Simulation summary

MnCoCuGe2 [#156], (0001) surface plane | DFT-r2SCAN | surface formation energy: 1.29 J/m^2